Simulation summary

## Li8Te3SeO16 (P2)
HSE results
remark: doubtful: it includes the strain energy of another functional's geometry
mixing energy relative to Li2TeO4 and Li2SeO4 in the P4122 structure: 5.212 meV/atom

## nickel metavanadate (Amm2, orthorhombic), W_V defect (7-fold site), substituted fraction x = 1/8
MS-PBEl results
net spin magnetic moment per cell: 7 Bohr magnetons
maximum spin magnetic moment on a single atom: 1.643 Bohr magnetons

## Y2AuSi2(100) surface (P4/mbm, tetragonal), film 13.6 angstroms in thickness
GGA-PBEsol results
workfunction: 3.10 eV

## L12 Ni3In, Mn_Ni defect, with 4.17% manganese
HISS results
maximum spin magnetic moment on a single atom: 4.198 Bohr magnetons

## MoIr3 (P63/mmc), Ti substituting for Ir, 1 in 18
DFT-LDA results
remark: doubtful: it includes the strain energy of another functional's geometry
substitution energy E_sub: -0.69 eV

## Zr2N2Se(10-11) surface (P6_3/mmc, hexagonal), film 9.2 angstroms in thickness
HISS results
E_vac − E_VBM: 6.50 eV

## TiPo(10-10) surface (P6_3/mmc, hexagonal), film 12.9 angstroms in thickness
r²SCAN results
surface formation energy: -0.06 J/m2

## ordered Y2Se2.5Te0.5 (C2/m, monoclinic)
r²SCAN results
a-axis lattice constant: 17.95 Å
b: 4.160 Å
unit-cell parameter c: 8.550 Å